[r2SCAN+rVV10] one H atom on free-standing pristine monolayer 1H-MoS2 (remark: barely checked against measurements): energy required to remove the atom from its most stable site to the free-atom state = 0.76 eV, adsorption energy referenced to ½ H2, at the deepest site = 1.57 eV
[PBEsol on rescaled r2SCAN geometries] Mo in Im-3m, H-H pair (interstitial H), 108-site supercell (remark: not checked against measurements): binding energy Eb in the most energetically favorable arrangement identified (positive values indicate attraction) = 0.034 eV
[r2SCAN] Cu in Fm-3m, pair of substitutional Mn and Ru atoms on the Cu sublattice, 108-site supercell (remark: this method missed its lab check on indium's pairs in Cu and Ag): binding energy Eb in the most energetically favorable arrangement identified (positive values indicate attraction) = 0.209 eV
[r2SCAN] NiSi in Pnma, O-O pair (O off-centre on a vacant Ni site), MnP type structure, 96-site supercell, 2.50 Å apart, on lattice sites 2.65 Å apart, sharing no host neighbours, each O beside 3 Si (remark: not checked against measurements; may include binding to the vacancy beside O): pair binding energy (positive when binding is favorable) = 1.659 eV
[RPBE on rescaled r2SCAN geometries] Rh in Fm-3m, Al_Rh-N_i pair, 108-site supercell, 4.27 Å apart, sharing 1 host neighbour, N beside 6 Rh (remark: not checked against measurements): pair binding energy (positive when binding is favorable) = 0.055 eV
[RPBE on rescaled r2SCAN geometries] Ru in P63/mmc, O_i–S_Ru defect pair, 96-site supercell, 4.13 Å apart, sharing 1 host neighbour, O beside 4 Ru (remark: not checked against measurements; the interaction reaches far, so further shells and periodic images may matter): pair binding energy (positive when binding is favorable) = 0.692 eV
[RPBE on rev-vdW-DF2 geometries] one Ta atom on free-standing monolayer 1H-NbS2 with two S vacancies, one in each face and as close as they can be (remark: the same calculation in r2SCAN+rVV10 missed its lab check; includes a lasting relaxation of the sheet; at its deepest site the atom has taken the place of one Nb, which it pushed off): −ΔE_ads at the most stable site, relative to the free atom = 6.96 eV, most favorable site energy, adatom on the perfect sheet as reference = 0.01 eV
[PBEsol on rescaled r2SCAN geometries] Co in Fm-3m, Mn_Co-H_i pair, 108-site supercell, 3.95 Å apart, sharing 1 host neighbour, H beside 6 Co (remark: not checked against measurements): pair binding energy (positive when binding is favorable) = -0.003 eV
[r2SCAN+rVV10] one Re atom on suspended single-layer 1H-WS2 with a vacancy cluster of one W plus three nearest-neighbour S atoms, cut from the top face (remark: this method missed its lab check): −ΔE_ads at the most stable site, relative to the free atom = 8.59 eV, formation energy at the most stable site, referenced to bulk Re = -0.63 eV, most favorable site energy, adatom on the perfect sheet as reference = -7.44 eV
[rev-vdW-DF2 on r2SCAN+rVV10 geometries] one Zr atom on free-standing monolayer h-BN with a four-atom hole (one N and its three neighbours) whose 6 rim atoms each carry one H (remark: the same calculation in r2SCAN+rVV10 missed its lab check): −ΔE_ads at the most stable site, relative to the free atom = 1.18 eV, saddle-point energy for passing through, measured from the free-atom limit = -0.37 eV, most favorable site energy, adatom on the perfect sheet as reference = -0.09 eV, ΔETS for passing through the sheet (ref. adatom on pristine sheet) = 0.72 eV
[rev-vdW-DF2 on r2SCAN+rVV10 geometries] one Cl atom on free-standing monolayer h-BN with a four-atom hole (one N and its three neighbours) whose 6 rim atoms each carry one H (remark: barely checked against measurements): energy required to remove the atom from its most stable site to the free-atom state = 1.03 eV, adsorption energy referenced to ½ Cl2, at the deepest site = 0.38 eV, lowest-energy-site energy relative to adsorption on the pristine layer = -0.29 eV
[HSE06+rVV10 on r2SCAN+rVV10 geometries] one Nb atom on suspended single-layer 1T-TiS2 with a closest-spaced pair of V_S, one per face (remark: the same calculation in r2SCAN+rVV10 missed its lab check; includes a lasting relaxation of the sheet; the empty opening is metastable): −ΔE_ads at the most stable site, relative to the free atom = 5.80 eV, saddle-point energy for passing through, measured from the free-atom limit = -4.82 eV, most favorable site energy, adatom on the perfect sheet as reference = -0.39 eV, ΔETS for passing through the sheet (ref. adatom on pristine sheet) = 0.60 eV
[rev-vdW-DF2 on r2SCAN+rVV10 geometries] single Ca adatom on a free-standing pristine InSe monolayer (remark: the same calculation in r2SCAN+rVV10 missed its lab check; may not be converged; a lower state that displaces an atom of the sheet isn't counted): −ΔE_ads at the most stable site, relative to the free atom = 1.65 eV
[RPBE on rescaled r2SCAN geometries] RuAl in Pm-3m, Ti_Al-C_i pair, CsCl type structure, 108-site supercell (remark: not checked against measurements): binding energy Eb in the most energetically favorable arrangement identified (positive values indicate attraction) = 0.045 eV
[r2SCAN+rVV10] one Sc atom on free-standing monolayer 1T-HfS2 with one S vacancy in the upper face (remark: this method missed its lab check; a site away from the opening is lower): −ΔE_ads at the most stable site, relative to the free atom = 4.32 eV, formation energy at the most stable site, referenced to bulk Sc = -0.13 eV, most favorable site energy, adatom on the perfect sheet as reference = -0.07 eV
[r2SCAN] NiAl in Pm-3m, Mn–O complex, with Mn substituting for Al and O sitting off-center in the Ni vacancy,, CsCl type structure, 108-site supercell, 3.24 Å apart, on lattice sites 2.48 Å apart, sharing 1 host neighbour, O beside 4 Al and 1 Ni (remark: not checked against measurements; may include binding to the vacancy beside O): pair binding energy (positive when binding is favorable) = 0.025 eV
[r2SCAN+rVV10] Y adatom on free-standing 1H-MoSe2 monolayer with a MoSe_6 vacancy, one Mo removed with all six nearest Se (remark: this method missed its lab check; the empty opening is metastable): −ΔE_ads at the most stable site, relative to the free atom = 7.92 eV, saddle-point energy for passing through, measured from the free-atom limit = -7.75 eV, formation energy at the most stable site, referenced to bulk Y = -3.58 eV, transition-state energy for passing through the sheet, relative to bulk Y = -3.42 eV, most favorable site energy, adatom on the perfect sheet as reference = -5.76 eV, ΔETS for passing through the sheet (ref. adatom on pristine sheet) = -5.60 eV
[HSE06+rVV10 on r2SCAN+rVV10 geometries] one Ta atom on free-standing monolayer 1H-MoS2 with three empty S columns about one ring (remark: the same calculation in r2SCAN+rVV10 missed its lab check; at its deepest site the atom has taken the place of one Mo, which it pushed off): −ΔE_ads at the most stable site, relative to the free atom = 8.25 eV, most favorable site energy, adatom on the perfect sheet as reference = -5.33 eV
[r2SCAN] Ir in Fm-3m, C-F pair, with C interstitial and F substituting off-center for Ir,, 108-site supercell, 4.77 Å apart, sharing no host neighbours, C beside 6 Ir, F beside 3 Ir (remark: not checked against measurements; may include binding to the vacancy beside F; the interaction reaches far, so further shells and periodic images may matter): pair binding energy (positive when binding is favorable) = 0.130 eV
[r2SCAN+rVV10] single Cs atom on suspended 1H-MoS2 monolayer with a 21.8° 5-7 tilt grain boundary having S-S bonds (remark: this method missed its lab check): −ΔE_ads at the most stable site, relative to the free atom = 3.40 eV, saddle-point energy for passing through, measured from the free-atom limit = 6.74 eV, formation energy at the most stable site, referenced to bulk Cs = -2.62 eV, transition-state energy for passing through the sheet, relative to bulk Cs = 7.52 eV, most favorable site energy, adatom on the perfect sheet as reference = -1.22 eV, ΔETS for passing through the sheet (ref. adatom on pristine sheet) = 8.92 eV
[RPBE on rescaled r2SCAN geometries] Nb in Im-3m, H-O interstitial pair, 108-site supercell, 3.27 Å apart, sharing 1 host neighbour, H beside 4 Nb, O beside 6 Nb (remark: not checked against measurements): pair binding energy (positive when binding is favorable) = -0.136 eV